First-principles data

HSE gives the complex formed by a N-for-O substitution and a missing Al atom in rhombohedral AlLaO3 [R-3c] a (2+/+) charge transition level above the VBM of 1.76 eV, a (2+/+) charge transition level below the CBM of 3.71 eV, a (+/3-) charge transition level above the VBM of 2.58 eV, a (+/3-) charge transition level below the CBM of 2.88 eV, a (3-/4-) charge transition level above the VBM of 2.84 eV and a (3-/4-) charge transition level below the CBM of 2.62 eV.